Simulation summary

DD-RSH-CAM predicts that Mg1 Te2 Zn1 (Pmn21, no. 31) has a calculated band gap of 2.9 eV. WC gives Cd1 Hg1 Se1 Te1 (P3m1, no. 156) (+2.4% uniaxial strain along [1-100], other dimensions held) a calculated band gap of 0.0 eV.